Computed values

We ran DFT-r2SCAN on LaCuSe2 (space group #156) and found that its magnetic moment is 0.00 μB/atom.
When 3R-WS2 is calculated with r²SCAN+D4, the calculated band gap is 1.21 eV. Measurements on it find an optical gap of 2.07 eV (3R).
We ran r²SCAN+rVV10 on the (001) surface of Ge2TeSeS2 (space group C2) (another cut) (remark: perhaps lowered by a distortion) and found that its surface energy is 0.55 J/m2.
When La2GeI2 (space group #156) is calculated with r²SCAN+rVV10, the energy above competing phases is 41 meV/atom.